Computed values

| formula | space group | case | functional | result |
|---|---|---|---|---|
| RbAlSbH | P3m1 | - | WC | conduction-band effective mass 0.14 mₑ |
| Ba3Sr3SSe3Te2 | Cm | - | HSE06 | calculated band gap 2.53 eV |
| Mo4Cu intermetallic | I4/m, #87 | - | PET-OMat-S (machine-learned potential) | bulk elastic modulus 212 GPa |
| HfTaNb2C4 | Cmmm | - | MS0 | D(E) averaged from about 0.2 eV below to about 0.2 eV above E_F 0.319 states/eV per atom |
| Al5P3As2 | Imm2, #44 | at p = 2 GPa | LDA | calculated direct band gap 1.361 eV |
| MgLaNi2P2 (magnesium lanthanum nickel phosphide) | P-3m1, #164 | biaxial ε_∥ = -1.5%, (11-20) plane | r2SCAN | cell length a 3.939 angstrom; c 6.922 angstrom; mass density 6.039 g cm⁻³; mean NN distance 2.448 angstrom; distance from lanthanum to the closest atom in its first coordination shell 3.004 angstrom; d_max from La to its first coordination shell 3.461 angstrom |
| CsGaTe2 (cesium gallium telluride) | P4_2/m, #84 | - | r2SCAN | hole effective mass (harmonic mean over directions) 1.653 mₑ; G_H 2.94 GPa; Young's modulus (Voigt–Reuss–Hill average) 7.65 GPa; energy difference ΔE with respect to the C2/c phase 44.54 meV atom⁻¹; ν_H 0.299 |
| SnSi3 | P3m1 | - | LDA | D(E) averaged from about 0.4 eV below to about 0.4 eV above E_F 0.122 states/eV per atom |
| HfPdCuIn | F-43m | - | SevenNet-l3i5 (machine-learned potential) | bulk elastic modulus 131 GPa |
| HfPtS2 (hafnium platinum sulfide) | R-3m, #166 | - | rev-vdW-DF2 | mean atomic volume 19.7 Å3/atom |
| gurimite (barium orthovanadate) | - | uniaxially strained by +1.5% along [1-100] | PBEsol | lowest q = 0 optical phonon frequency ν_opt (minus sign if imaginary) 26.03 cm^-1; average electronic part of the relative permittivity 4.018; long-wavelength index of refraction (isotropic average) 2.004 |
| KIrS2 (potassium iridium sulfide) | R-3m, #166 | - | PET-MAD-S 1.6+D3(BJ) (machine-learned potential) | E_form -0.95 eV/atom |
| alpha-divanadium pentoxide | - | biaxial ε_∥ = -0.5%, (001) plane | PBEsol+DMFT | largest persistent d-electron local moment in the paramagnet 0.000 μB; largest unscreened (instantaneous) d-shell local moment 1.462 μB |
| Co9NiIr2 | P-62m | - | MACE-MPA-0 (machine-learned potential) | E_form 0.02 eV/atom |
| LiBeAs (lithium beryllium arsenide) | P4/nmm, #129 | biaxial ε_∥ = +3%, (100) plane | PBEsol | E(ε) − E(0) 10.62 meV atom⁻¹; average in-plane stress (tensile positive) 3.843 GPa |
| Hf6Nb2VIn3 | Cmmm | - | PBEsol | lowest q = 0 optical phonon frequency ν_opt (minus sign if imaginary) 47.72 cm^-1 |